Simulation summary

| Compound | Space group | Theory | Cell volume per atom [A^3/atom] |
|---|---|---|---|
| SrO<sub>3</sub> | No. 41 | DFT-r2SCAN | 14.2 |
| In3GaO6 | R3 | DFT-r2SCAN | 11.9 |
| NaLi<sub>2</sub>VSi<sub>4</sub>O<sub>12</sub> | No. 4 | DFT-r2SCAN | 11.1 |
| Ni<sub>2</sub>RhAu<sub>2</sub>Zn<sub>3</sub>Al | No. 107 | DFT-r2SCAN | 13.5 |